SnIBr (tin(II) bromide iodide) (Pnma) by r2SCAN+rVV10 → static relative permittivity 29.9
In3AlSe5S (Pm) by r2SCAN → mean atomic volume 26.7 Å3/atom